First-principles data

| Compound | Method | Remark | Result |
|---|---|---|---|
| P63/mmc NiSb(0001) on Fddd Ag2SeO4(001) | r2SCAN+rVV10 with HSE06 band edges | this method failed a lab check: a barrier's change between two metals on one substrate | electron barrier height 0.83 eV; hole barrier height 1.21 eV |
| crystalline NbScN$_{2}$ gate electrode on a-Al$_{2}$O$_{3}$, with 2 interfacial O atoms per nm² | r2SCAN meta-GGA | a learned potential made the glass | vacuum work function of the electrode cleaved from the insulator 4.704 eV; work of adhesion W$_{ad}$ for rigid separation 3.108 J/m2 |
| InAlP$_{2}$(110)/Mo$_{3}$Si interface | r2SCAN meta-GGA | - | specific interface energy γ$_{i}$ 1.56 J/m2 |
| P42/mnm CoGa3(001) on P4/nmm BiOCl(001) | r2SCAN+rVV10 | this method failed a lab check: work of separation | work of separation 0.37 J/m2 |
| hexagonal Ta$_{2}$GaC(0001)/orthorhombic Sr$_{2}$Ge(100) stack | r2SCAN+rVV10 with HSE06 band edges | this method failed a lab check: a barrier's change between two metals on one substrate | electron barrier height -0.03 eV; hole barrier height 0.81 eV |
| Tl(0001) on MgO(001) (rock salt structure) | r2SCAN+rVV10 | this method failed a lab check: a work of adhesion's change between two substrates | work of separation 0.49 J/m2; adhesion work (no more than twice the surface energy of the metal) 0.49 J/m2; equilibrium contact angle 87 degrees |
| crystalline TaWC2 on amorphous ZrO2 with 4.5 O/nm² between them | r2SCAN meta-GGA | a learned potential made the glass | vacuum work function of the electrode cleaved from the insulator 6.692 eV |
| Al$_{0.0625}$Ga$_{0.9375}$As$_{0.0625}$Sb$_{0.9375}$/AlSb heterostructure on GaSb(001) | HSE06 with spin–orbit coupling | - | conduction band offset E$_{c}$(second layer) − E$_{c}$(first layer) 0.497 eV; valence band offset E$_{v}$(first layer) − E$_{v}$(second layer) 0.397 eV; calculated band gap of the first layer 0.563 eV; calculated band gap of the second layer 1.456 eV |